First-principles data

With r2SCAN+rVV10, we obtain for the added Rh atom (originally bonded to 3 Rh) carrying 3 hfac on Rh(111) with an adatom (1.55 nm² cell) (remark: a state may be metastable; crowded by its periodic images; its electronic state is in doubt; r2SCAN+rVV10's magnetism here may be an artefact) a Bader net atomic charge (NAC) of Rh of 1.16 e, a summed ligand Bader charge of -3.13 e, an outward displacement of the Rh atom of 0.40 Å, a shortest surface bond of the Rh atom of 2.67 Å and a residual coordination number of the Rh atom to the surface of 2.